Calculated properties

## bare Ge(100), with buckled dimers (p(2×2)), surface Ge atom (bonded to 3 Ge, and to N of the adsorbate; 0.6 Å below the adsorbate-free surface's top heavy atom; one of 3 alike) beside the adsorbed product of the step Hf(NEtMe)4 → Hf(NEtMe)3* + NEtMe*, coverage 0.78 per nm²
r2SCAN+rVV10 results
remark: the product may have lower forms
min. Ge-Ge bond distance: 2.45 Å
Ge-Ge bond length (max): 2.55 Å
germanium–nitrogen bond distance to the adsorbate: 2.02 Å

## t-Te, carbon in an interstitial position
r2SCAN+rVV10 results
remark: the spin is unsure; a lower state may be missing
unpaired electron count at charge +2: 0.0
unpaired electron count at charge +1: 1
unpaired electron count at charge 0: 0.0
unpaired electron count at charge -1: 1
unpaired electron count at charge -2: 0.0
local magnetic moment on the C atom in charge state +1, within its PAW sphere: 0.04 Bohr magnetons

## pair of neutral Ni and Sb atoms in vacuum, spin-polarized (unrestricted), lowest state found
scalar-relativistic r2SCAN results
net number of unpaired spins at a separation of 0.3 Å: 1
net number of unpaired spins at a separation of 0.35 Å: 1
net number of unpaired spins at a separation of 0.4 Å: 1
net number of unpaired spins at a separation of 0.45 Å: 1
net number of unpaired spins at a separation of 0.5 Å: 1
net number of unpaired spins at a separation of 0.6 Å: 1

## C at the asymmetric 35.4° grain boundary (1 -4 1)/(-11 -4 5) (Σ27) in bcc Mo, lowest arrangement found, 3.17 solute atoms per nm²
r²SCAN results
remark: not checked against measurements; the solute changed the boundary's structure
mean E_seg per solute from the lowest-energy site in bulk Mo, negative if bound: -2.41 eV

## gas-phase dissociation CuCp⁺ → Cu + Cp⁺
ωB97M-V//ωB97X-D3(BJ) results
remark: not checked against measurements
energy change on dissociation at 0 K: 3.18 eV

## CHC(O)O(a) → CO2(a) + CH(a) on the iridium (111) surface
rev-vdW-DF2 results
remark: this method missed its lab check
activation energy from the adsorbed reactant: 0.59 eV

## gas-phase dissociative electron attachment e⁻ + Se(OMe) → Se + OCH3⁻
B2GP-PLYP-D3(BJ)//ωB97X-D3(BJ) results
remark: not checked against measurements
thermochemical reaction threshold ΔE(0 K): 0.86 eV

## gas-phase reaction Mo2O4Cl4 → 2 MoO2Cl2
ωB97M(2)//PBE0-D3(BJ) results
remark: not checked against measurements
dissociation enthalpy ΔH_diss at 298 K: 24.7 kJ mol⁻¹

## bare W(110), reaction HfCl4 → HfCl3* + Cl* at a full inhibitor layer of butyl(dimethylamino)dimethylsilane (bound by SiMe2(nBu)(NMe2) → SiC8H20N* + ½ H2; 2.0 per nm²), less one molecule per cell,, 1.48 nm² cell, gas at 10 Pa
transition-state theory on optB88-vdW//r2SCAN+rVV10 results
remark: not checked against measurements; from a constrained structure, not a true saddle; the rate leaves out the wait in a deeper state, so may be far too fast; the top may be a constrained point on the way into the layer; with estimated vibrations
log₁₀ of the net reaction rate per surface site (s⁻¹) at 150 °C, side reactions ignored: 4.1
log₁₀ of the net reaction rate per surface site (s⁻¹) at 250 °C, side reactions ignored: 3.7
log₁₀ of the net reaction rate per surface site (s⁻¹) at 350 °C, side reactions ignored: 3.0

## gas-phase reaction cyclo[C(CH(CH3)2)CH2CH2C(CH3)CHCH] → cyclo[C(CH3)CH2CH2C(CHCH3)CHCH] + CH3
ωB97M-V//PBE0-D3(BJ) results
reaction enthalpy at 298 K: 284.9 kJ mol⁻¹

## solid Ti(C9H18N2O)2 (C9H18N2O has SMILES CC1(C)C[N-]CCOCC[N-]C1), molecular crystal, sp. gr. P21/c, Z(primitive) = 4, assumed isotypic with the Zr analogue
rev-vdW-DF2 results
dens.: 1.337 g/cm^3
cell edge length parallel to the unique axis: 11.064 Å

## hexagonal CdS (No. 186), slip by 1/3[1-100] on (0001), glide set, 3% normal compression of the slip plane, enthalpy-type fault energy at the fixed normal stress this strain produces
HSE06 on r2SCAN geometries results
remark: not checked against measurements
unstable stacking energy, atoms relaxed only perpendicular to the fault plane: 701 mJ/m²
γ-surface energy at the full slip vector, atoms relaxed only perpendicular to the slip plane: 18.6 mJ/m²

## wurtzite GaN with Mg on 16.7% of the cation sites and Ge on 16.7% of the cation sites, stress-free, one quasi-random Ga32Mg8Ge8N48 cell
HSE06 results
remark: not checked against measurements
open-circuit LA velocity along c, vL^D: 8.04 km s⁻¹

## monoclinic HfO2(-111) with hydroxyl coverages of 2.3 OH/nm² (terminal) and 2.3 OH/nm² (bridging), reaction O-Hf(NMe2)3* → O-HfH(NMe2)2* + MeN=CH2 (β-hydride elimination; following O-H* + Hf(NMe2)4 → O-Hf(NMe2)3* + HNMe2; the grafted Hf is bonded to two O of the surface), slab model with a 1.31 nm² lateral cell
RPBE//r2SCAN+rVV10 results
remark: not checked against measurements
energy change of reaction, final state = separated products: 1.80 eV
reaction energy to infinitely separated products (best site among those sampled): 1.02 eV
ΔE(ads. products), pre-desorption reaction energy: 1.88 eV
E_des (product): -0.08 eV

## unsupported (111) nanosheet comprising 5 cationic layers of m-Hf0.5Zr0.5O2 (P21/c), alternating Hf and Zr planes, 1 HCl adsorbed per 49 Å² cell on each surface
r2SCAN+rVV10 results
remark: not checked against measurements; sensitive to the arrangement of H; the k-mesh can miss a band edge
bulk-based electron affinity of the surface with the higher vacuum level: 3.84 eV
depth of the bulk conduction band minimum below vacuum on the lower-vacuum-level side: 3.81 eV

## gas-phase reaction HF + cyclo[OSiH2OSiH2OSiH2] → HOSiH2OSiH2OSiH2F, second reactant: a molecular model of a siloxane ring of three Si; surface modeled: silica
transition-state theory with Eckart tunneling on r2SCAN-D4//ωB97X-D3(BJ) results
remark: not checked against measurements
log10 of the high-pressure-limit rate constant (cm³ molecule⁻¹ s⁻¹) at 100 °C: -20.6
log10 of the high-pressure-limit rate constant (cm³ molecule⁻¹ s⁻¹) at 200 °C: -18.9
log10 of the high-pressure-limit rate constant (cm³ molecule⁻¹ s⁻¹) at 300 °C: -17.7
log10 of the high-pressure-limit rate constant (cm³ molecule⁻¹ s⁻¹) at 400 °C: -16.9

## the reaction Ti(cyclo[CCHCHCHCH])(N(CH3)2)3* → Ti(N(CH3)2)3* + cyclo[CCHCHCHCH]* on Al-terminated γ-TiAl(110)
RPBE//rev-vdW-DF2 results
remark: may include the slab's own magnetism; a lower path, on which other bonds change too, may exist; the barrier may be too low, as DFT didn't follow the whole path
activation energy from the adsorbed reactant: 0.70 eV

## (0001) facet of a graphite crystal, one impact of a neutral 5 eV Ar atom, 60° off-normal incidence, aimed along a line 1.74 Å from one top-layer C atom and 1.03 Å from another, substrate temperature 0 K
r2SCAN molecular dynamics results
remark: the total energy wasn't well conserved; the error in the total energy is over a tenth of the energy lost; one trajectory, not a mean
kinetic energy of all atoms neither sputtered nor reflected at the end of the run (244 fs): 0.98 eV
net potential energy gained by the end of the 244 fs simulation: 0.09 eV
dissipated energy E_diss from damping that mimics the surrounding solid (end of run, 244 fs): 0.37 eV

## Si(nPr)Cl3 adsorbed on amorphous SiO2 with 4.1 F per nm², molecular adsorption, coverage 0.69 nm⁻²
rev-vdW-DF2//r2SCAN+rVV10 results
remark: not checked against measurements; one small patch, and a learned potential made the glass; the surface is metastable, as it has a lower form
adsorption energy (negative if bound): -0.53 eV

## bare Ru(0001), reaction C6H13S* → C6H12 + SH* at a full inhibitor layer of hexanethiol (bound by HexSH → C6H13S* + ½ H2; 5.7 per nm²), 1.57 nm² cell
RPBE//r2SCAN+rVV10 results
remark: r2SCAN+rVV10 missed its lab check on layers' densities and losses; other bonds change too
overall reaction energy to the desorbed, non-interacting products: 0.07 eV
byproduct desorption energy, E_des: -1.24 eV

## gaseous CClI2, name: chlorodiiodomethyl radical
r2SCAN-D4//ωB97X-D3(BJ) results
remark: not checked against measurements
vertical ionization energy: 7.68 eV
vertical electron affinity (VEA): 0.93 eV
adiabatic electron affinity (EA_a): 2.28 eV
vertical detachment energy (VDE) of the anion: 3.01 eV

## hydroxylated α-Al2O3(0001), with 15.3 bridging OH per nm², intact adsorbed GaCl3, coverage 0.73 per nm²
r2SCAN on r2SCAN+rVV10 geometries results
vacuum-level shift upon adsorption (vs. the adsorbate-free surface): 1.14 eV

## gas-phase reaction e + SiCl(NH2)3 → NH2⁺ + SiCl(NH2)2 + 2e
CCSD(T)//ωB97X-D3(BJ) results
remark: not checked against measurements
thermochemical reaction threshold ΔE(0 K): 15.92 eV

## GeSi3 (P-4m2), interstitial Cu, an ordered alloy
DD-RSH-CAM results
remark: a lower state may be missing; this method missed its lab check
maximum stable charge state, q_max: 1 e
lowest stable charge state q: 0.00 e